{"compound": "single W adatom on the Zn(0001) surface", "method": "r²SCAN+rVV10", "distance to the nearest Zn atom (at the easiest hop's saddle) [Å]": 2.58, "height above the clean surface's outermost atom (at the easiest hop's saddle) [Å]": 1.95, "Bader charge (at the easiest hop's saddle) [e]": 0.01, "magnitude of its Hirshfeld spin moment (at the easiest hop's saddle) [μB]": 3.43}
{"compound": "a single Mo adatom on two layers of pseudomorphic Zn on Cu(100)", "method": "r²SCAN+rVV10", "remark": "a lower site may have been missed; functionals disagree on its spin; the added element's arrangement is assumed", "distance to the nearest Zn atom (at the easiest hop's saddle) [Å]": 2.50, "height above the clean surface's outermost atom (at the easiest hop's saddle) [Å]": 1.41, "Bader charge (at the easiest hop's saddle) [e]": 0.35, "magnitude of its Hirshfeld spin moment (at the easiest hop's saddle) [μB]": 3.60}